zinc-blende GaP (F-43m), Mn on Ga's site, charge 0, spin 2, about C3v symmetry, nucleus: P with 3 Ga at 2.35 to 2.37 Å and 1 Mn at 2.42 Å, 2.42 Å from the atom with the most spin by DD-PBE0 on HSE06 geometries (remark: rough, as it's sensitive to the k-mesh; the isotropic part lacks core polarization) => ³¹P isotropic hyperfine interaction a_iso -15.3 MHz, dipolar ³¹P hyperfine coupling T (A∥ = A_iso + 2T) -14.5 MHz